Simulation summary

We ran HSE on Li6ReO6 (P-1) and found that its theoretical energy gap is 1.55 eV.
When BaCl8Fe2Rb (No. 12) is calculated with r2SCAN+U+rVV10, the electric field gradient V_zz at Rb is -4.58 ×10²¹ V/m², the rubidium electric field gradient (EFG) asymmetry parameter is 0.38, the Rb NQCC (absolute value) is 14.8 MHz, the Rb NQR frequency ν_NQR (highest line) is 7.57 MHz, the electric field gradient V_zz at Ba is -13.0 ×10²¹ V/m² and the barium electric field gradient (EFG) asymmetry parameter is 0.15.